{"compound": "chalcopyrite CdGeAs2", "space_group": "I-42d", "system": "-3% strain applied along the [110] axis", "method": "r2SCAN meta-GGA", "mean transverse strain ε_trans [%]": 0.892}
{"compound": "HfTiIr2Au2Ga2", "space_group": "P-4m2", "method": "GGA-PBEsol", "C33 [GPa]": 236.9, "C44 [GPa]": 41.03, "ν_VRH": 0.409, "polycrystalline longitudinal elastic wave velocity vl [km/s]": 3.909, "shear sound speed (polycrystalline) [km/s]": 1.534, "Debye temperature ΘD from the average sound velocity [K]": 206.8}
{"compound": "CdZn2S3", "space_group": "P31m", "method": "r2SCAN meta-GGA", "V/N [Å3/atom]": 21.4}
{"compound": "TaMn4Ru", "space_group": "F-43m", "method": "rVV10", "formation enthalpy [eV per atom]": -0.15}
{"compound": "Cs4MoWO4S4", "space_group": "C2", "method": "r2SCAN meta-GGA", "formation enthalpy [eV per atom]": -1.80}
{"compound": "PbCdSn2Se4", "space_group": "P2/m", "system": "+0.8% equibiaxial strain in (001)", "method": "DFT-LDA", "remark": "without LO-TO splitting", "ω_max(Γ) [cm^-1]": 153}
{"compound": "ScTi2Co3", "space_group": "P4/mmm", "method": "MACE-MPA-0 (machine-learned potential)", "V/N [Å3/atom]": 13.9}
{"compound": "CaHP", "space_group": "Pnma", "method": "GGA-PBEsol", "conduction-band effective mass [m₀]": 0.47}